First-principles data

Co (cobalt) (Fm-3m), copper as a solute on the (111) face, unreconstructed, with the B step (close-packed, with a triangular microfacet), on the vicinal (332) surface with terraces 11.3 Å wide, one Cu per 7.3 Å of step, with Cu in place of a step-edge Co atom
functional: RPBE on rescaled PBEsol geometries
magnetic moment on the Cu atom: 0.1 μB

clean (0001) surface of β-Si3N4, surface N atom (bonded to 2 Si, and to Al of the adsorbate; 0.2 Å below the adsorbate-free surface's top heavy atom) beside intact adsorbed AlEt3, coverage 0.67 per nm²
functional: r2SCAN ΔSCF on r2SCAN+rVV10 geometries
remark: its lab check passed, but had no case like this; the surface is metastable, as it has a lower form; at best metastable, as a reacted form is lower
N 1s core-level binding energy (CLBE, from the surface's pre-adsorption vacuum level, aligned to one measured peak): 402.98 eV
N 1s binding energy shift relative to the substrate peak: 0.35 eV
initial-state contribution to the substrate-referenced nitrogen 1s binding-energy shift: 0.35 eV
final-state (screening) contribution to the N 1s binding energy shift from the substrate line: 0.00 eV

P21/c Hf0.5Zr0.5O2 with 6.25% of the cations replaced by Ca and 12.5% by Ta, stress-free, one quasi-random Hf13Zr13Ta4Ca2O64 cell
functional: r2SCAN+rVV10
β: 99.2 deg
volume per cation: 34.54 Å^3

a-Ga-Zn-O (cation ratio Ga:Zn = 1:5), Zn atom (bonded to 4 O; 3.69 Å from the defect) at interstitial H (charge -1; as H on metal; nearest metals Zn at 1.6 Å, Zn at 1.7 Å, Zn at 2.4 Å, Zn at 2.4 Å and Zn at 3.0 Å)
functional: r2SCAN meta-GGA
remark: such values missed their lab check; a learned potential made the glass; usually not the lowest form at this charge; the sign means little, as η is near 1
nuclear quadrupole coupling constant C_Q of ⁶⁷Zn: 17.2 MHz
η (EFG): 1

normal Ge-Ge bond close to the Ge(001)/GeO2 interface in model 2, 0.0 Å into the Ge from interface 1, at a site bonded to 3 Ge + 1 O, Fermi level at the VBM of Ge
functional: r2SCAN meta-GGA
remark: one site in one model; not checked against measurements
formation energy referenced to the neutral as-built site, charge state 0: 0.00 eV

Mo(CH2CHCH2)4 + HCl → Mo(CH2CHCH2)3Cl + CH3CHCH2 protolysis transition state in the gas phase, singlet path, step 1 of 2
functional: ωB97X-D3(BJ)
d(Mo–C) for the bond broken by the reaction: 2.28 angstrom
Mayer bond order of the Mo–C bond broken in the reaction: 1.57
d(H–Cl) for the bond broken by the reaction: 1.71 angstrom
Mayer bond order of the H–Cl bond broken in the reaction: 0.47
r_Mo–Cl (bond formed during the reaction): 3.89 angstrom
Mo–Cl Mayer BO (bond made in the reaction): 0.06

first transition state in the aqueous cleavage of the Si-F bond of Si(OH)3-F by OH⁻, 4 further explicit waters, etchant at 1 mol/L, associative path; at this point: Si-O forms and 2 H transfers
functional: ωB97M-V/SMD//B3LYP-D4
Wiberg bond order between the central Si and the leaving F: 0.52
intrinsic atomic orbital partial charge on the central silicon atom: 1.92 e
leaving-fluorine IAO charge: -0.65 e
Si-O Wiberg bond order (forming bond): 0.30

GaAs(110) (clean surface), N atom (in N2, which has no bond to the surface; bonded to N; one of 2 alike) of reacted N2O (split into N2 (with no bond to the surface) and O (on Ga)), coverage 0.74 per nm²
functional: r2SCAN on r2SCAN+rVV10 geometries
remark: other products may be lower
ground-state Bader charge of N: -0.30 e

wet-chemical oxidation of the Ge–Ge bond in the germanium model Ge(GeH3)2(OH)-GeH3 with aqueous H2SO5 as the oxidant, 3 further explicit waters, etchant at 1 mol/L, its parts already together, one-step oxidation
functional: r2SCAN-D4/SMD//B3LYP-D4
remark: this method missed its lab check; B3LYP-D4 and ωB97M-V disagree, so the saddle may be misplaced; ωB97M-V's barriers for Ge and SiGe are far above those from measured etch rates
largest free energy barrier at 25 °C measured from the reactants or any preceding minimum: 53.7 kJ/mol
log10(k_Eyring/s⁻¹) per bond at 25 °C with 1 mol/L pre-associated etchant: 3.4

hydroxylated α-cristobalite SiO2(101) (single silanols, 4.9 OH/nm²), Si atom (in C8H23OSb2Si2; bonded to 3 C and Sb; one of 2 alike) of the adsorbed product of the step O-Sb(OEt)2* + Sb(SiMe3)3 → O-Sb(OEt)(Sb(SiMe3)2)* + SiMe3(OEt) (earlier: Sb(OEt)3 binds at O-H and loses OEt as EtOH), coverage 0.61 per nm²
functional: PBEsol ΔSCF on r2SCAN+rVV10 geometries
remark: its lab check passed, but had no case like this; the product may have lower forms; less sure, as electrons probably drifted into a level that the hole pulls down
Si 2p3/2 core-level binding energy (CLBE, from the surface's pre-adsorption vacuum level, aligned to one measured peak): 105.78 eV
Si 2p3/2 binding energy shift relative to the substrate peak: -2.62 eV

CHCHNH* → CHCHN* + H* on the Al-terminated NiAl(100) surface
functional: harmonic transition-state theory on RPBE//rev-vdW-DF2
log10(kf/s⁻¹) at 200 °C: 0.3
log10(kf/s⁻¹) at 300 °C: 2.5
log10(kf/s⁻¹) at 400 °C: 4.1
log10(k_rev/s⁻¹) at 300 °C, per site at unit coverages: 0.2

two Cl-for-S substitutions on adjacent sites of one S plane in free-standing 2H-phase monolayer MoS2
functional: rev-vdW-DF2
most stable charge state for EF at midgap: 1 e